Simulation summary

| crystal | symmetry | system | theory | remark | result |
|---|---|---|---|---|---|
| Sn4As3 | R-3m, No. 166 | neutral native Sn interstitial, 28-site supercell | optB88-vdW | doubtful | near-Fermi-level density of states (DOS, window half-width ≈ 0.4 eV) 0.299 states/eV per atom |
| HfWTe8 | P422 | (110) surface, 18.7 Å film | PBE | - | computed band gap 0.0 eV |
| HfZrS3Se | Pm, No. 6 | free-standing 2D crystal, thickness of 2 layers | PET-MAD-S 1.6+D3(BJ) (machine-learned potential) | - | cleavage energy Ecl 0.4 J/m^2 |
| CoAgAl2 | P4/mmm | - | PET-OMat-S (machine-learned potential) | without LO-TO splitting | highest phonon wavenumber at q = 0 (without LO–TO splitting) 352 cm-1 |
| WMoSi4 | C2/m, No. 12 | - | PBEsol | - | formation enthalpy -0.5 eV/atom |
| In6Se5S | P1, No. 1 | - | r²SCAN+D3(BJ) | - | computed width of the largest electronic gap close to EF 0.886 eV; computed HOMO-LUMO energy gap ΔEHL 0.886 eV |
| VSnS4 | P2/m, No. 10 | free-standing 2D crystal, 1 ML | PBE+D3(BJ) | - | mean nearest-neighbor separation 2.415 Å; vertical distance between the top and bottom atoms 2.893 Å; lattice parameter a 3.432 Å; unit-cell parameter b 6.228 Å |
| Sn2SiGe3(11-20) surface | P3m1, No. 156 | 8.5 Å film with H-terminated surfaces | PBE | - | EA 3.8 eV |
| tetragonal gamma-lithium aluminum oxide(001) surface | - | 4.7 Å thick film | WC | - | IP 6.1 eV |
| ZrMoS4 | Pmmn, No. 59 | free-standing 2D crystal, thickness of 2 layers | PBE+D3(BJ) | - | electron work function 6.2 eV |
| MgCuAl2 | - | (001)-oriented slab, film thickness ~11 Å | r²SCAN+D4 | doubtful | near-Fermi-level density of states (DOS, window half-width ≈ 0.2 eV) 0.424 states/eV per atom |
| zinc indium telluride | I-4, No. 82 | neutral In vacancy (site 2 of 2), 35-atom simulation cell, with respect to the elemental phases | PBEsol | - | formation energy E_f 2.3 eV |
| SrMgSe2 | P4/mmm, No. 123 | - | HSE06@PBE | - | computed band gap 1.8 eV |
| beta-silicon nitride | P6_3/m, No. 176 | C-on-N substitution (site 2 of 2), x_C = 12.5% | PBE+D3(BJ) | - | net μ_spin per cell 1 μB; maximum site-projected spin moment 0.223 μB |
| hexagonal close-packed aluminum(10-10) surface | - | 9.8 Å thick film | PBEsol | - | near-Fermi-level density of states (DOS, window half-width ≈ 0.4 eV) 0.465 states/eV per atom |
| CrTiCN | R3m, No. 160 | W-on-Ti substitution, biaxial ε∥ = +2% on (0001), 14.3% W | PBE | not the ground state | near-Fermi-level density of states (DOS, window half-width ≈ 0.4 eV) 0.500 states/eV per atom; spin polarization near the Fermi level 33.83 %; net μ_spin per cell 13.96 μB; maximum site-projected spin moment 1.994 μB |
| Sc2Se2Te | R3m, No. 160 | neutral Se vacancy (6-fold site), in-plane strain: -1% biaxial, plane: (0001), cell size: 35 atoms, μi = μi(pure element) | PBE+D3(BJ) | doubtful | formation energy E_f 4.2 eV |
| wurtzite boron phosphide(10-10) surface | - | 5.5 Å thick film | PBEsol | - | mean nearest-neighbor separation 1.875 Å; vertical distance between the film's topmost and bottommost nuclei 3.735 Å; shortest interatomic contact 1.836 Å |
| Al4P3As(11-20) surface | R3m, No. 160 | 7.9 Å thick film | PBE | - | specific surface energy 0.8 J/m^2 |
| cubic barium stannate | - | F-on-O substitution, 1 of 24 replaced | LAK | doubtful: it includes the strain energy of another functional's geometry | substitution energy -0.2 eV |
| HfZr5Si2O16 | I-4m2, No. 119 | - | r2SCAN | doubtful | directionally averaged hole effective mass (harmonic mean) 3.025 m0 |
| SnGeSeTe | Pm, No. 6 | free-standing 2D crystal, thickness of 2 layers | LDA | - | computed band gap 0.6 eV |
| Sn3SSe2(10-10) surface | P-3m1, No. 164 | 10.8 Å thick film | MACE-MPA-0 (machine-learned potential) | - | specific surface energy 0.2 J/m^2 |
| SnSTe | Pm, No. 6 | free-standing 2D crystal, 1 ML | PBE+D3(BJ) | - | formation enthalpy -0.2 eV/atom |